First-principles data

DFT (PBEsol) gives LaPtP [P6̄m2] a density of states N(E) averaged over approximately E_F ± 0.2 eV of 0.424 states/eV per atom, a Fermi-surface average of v_F of 3.265 10⁵ m/s, a G_Hill of 48.20 GPa, an E_Hill of 128.2 GPa, a C11 of 220.3 GPa and a C12 of 135.4 GPa.

DFT (PBEsol) predicts that BaZrN₂ [P4/nmm] (at p = 4 GPa) (remark: doubtful) has a low-frequency dielectric constant of 31.7.